First-principles data

gaseous SiOBr2⁻, doublet, anion of: dibromooxosilicon | ωB97X-D3(BJ) | zero-point energy 0.148 eV
Si–O bond scission in SiF3-OSi(OH)3, a molecular model of SiO2, via acidic hydrolysis with H3O⁺ in water, 3 further explicit waters, etchant at 1 mol/L, associative path | DLPNO-CCSD(T)/CBS//B3LYP-D4 plus ωB97M-V/SMD solvation (remark: this method missed its lab check; probably too high, as the hydronium must stay beside the bond) | Gibbs energy barrier at 25 °C (largest rise from the reactants or any minimum reached first) 83.1 kJ/mol | log10 of the Eyring rate per bond in s⁻¹ (25 °C, 1 mol/L of etchant) -1.8